Simulation summary

CsLiB2Br8 (R-3) by r2SCAN+rVV10 -> effective mass of holes in the a–b plane 5.7 m_0, hole effective mass along the c axis 4.3 m_0